Calculated properties

With r2SCAN+D4, we obtain for BiThO6I (Pca21) (remark: without LO-TO splitting) an ω_max(Γ) of 781 cm^-1. Calculations on Ni5Sr2Ge3 (R-3m) with r2SCAN+rVV10, from the Fermi surface yield an average plasma frequency of 4.85 eV. With r2SCAN with spin-orbit coupling, we obtain for AgRbTe (Pnma) a spin splitting at the top of the valence band with the r2SCAN meta-GGA of 0.000 meV, a Rashba parameter at the VBM (r2SCAN) of 0.00 eV Å, a r²SCAN spin-splitting energy ΔE at the CBM of 0.000 meV, a r²SCAN conduction-band-edge Rashba constant of 0.00 eV Å and a valence-band-edge valley splitting calculated with r²SCAN of 0.000 meV. Calculations on Pt3PdLi4H4 (P4/mmm) with vdW-DF-cx yield a ρ of 10.33 g/cm³, an energy relative to competing phases of 30 meV per atom and a density of states at the Fermi level of 0.21 per eV per atom. Calculations on KBiTi2O6 (R3) with HSE06 yield a mean atomic volume of 12.4 Å3/atom. With PBEsol, we obtain for Sn2CdHg2Dy3 (Cmcm) a PBEsol orientation-averaged coefficient of linear thermal expansion α at room temperature in the full quasiharmonic approximation of 16.6 ×10⁻⁶ K⁻¹ and a fraction of the positive contribution to thermal expansion canceled by modes with negative Grüneisen parameters at room temperature (PBEsol) of 0.0 %. Calculations on RhSr2LiH6 (Fm-3m) with r2SCAN yield a maximum local magnetic moment of 0.51 Bohr magnetons, a magnetic polarization J of 0.00 T, an absolute value of the spin polarization at E_F of 0.0 % and an energy by which FM order is favored over the best competing order of -30.5 meV per magnetic atom. With perturbation theory (r2SCAN), we obtain for Bi2S3 (P63mc) (temperature: 300, bands: hse06, carriers: electrons, doping: 19) an AMSET input high-frequency relative permittivity of 11.3. Calculations on IrRh3Sr2 (R-3m) with r2SCAN (remark: the magnetic order is undecided) yield a net magnetic moment μ of 0.14 μB/atom. With HSE06, we obtain for spinel Sc2MgTe4 a calculated E_gap of 1.13 eV. Calculations on TlPtZrLi (F-43m) with HSE06 yield a calculated direct band gap of 2.11 eV. Calculations on Ag3Li (P63/mmc) with r2SCAN yield a mean atomic volume of 16.6 Å3/atom. With r2SCAN, we obtain for Au3La (Fm-3m) a net magnetic moment μ of 0.00 μB/atom. Calculations on RhSi3SbAs2 (Cm) with r2SCAN, of the electrons alone yield a double refraction of 0.381 and a RI of 4.380. Calculations on Ti5Ru4Cu4 (I4/mmm) with r2SCAN, from the Fermi surface yield an average plasma frequency of 3.09 eV. Calculations on TiH3 (Fm-3m) with r2SCAN yield a maximum local magnetic moment of 0.38 Bohr magnetons, a magnetic polarization J of 0.30 T, an absolute value of the spin polarization at E_F of 8 % and an energy by which FM order is favored over the best competing order of 6 meV per magnetic atom. Calculations on Ag2LaSi2 (I4/mmm) with r2SCAN yield a r2SCAN electron-phonon resistivity at room temperature in the lowest-resistivity direction of 14.56 micro-ohm cm. With derived from perturbation theory for the dielectric response (r2SCAN), we obtain for NbS2Br2 (C2/m) a partial birefringence n_γ − n_β of 0.128. Calculations on Be3Pt4 (P4/mmm) with r2SCAN yield an E_f of -0.72 eV atom⁻¹. Calculations on PdCaC3 (P6/mmm) with r2SCAN yield an E_f of -0.26 eV atom⁻¹. With HSE06, we obtain for cubic Na3SbSe4 a calculated E_gap of 1.93 eV. Calculations on OsMoB4 (P-6m2) with time-dependent r2SCAN yield a TDDFT principal electron energy-loss peak position of 26.3 eV. Calculations on CaNaF3 (R3c) with r2SCAN+rVV10 yield a low-frequency dielectric constant of 5.3. Calculations on 2H-MoTe2 (P63/mmc) with r2SCAN+D4 yield a calculated Kane energy at the minimum direct band gap of 1.43 eV.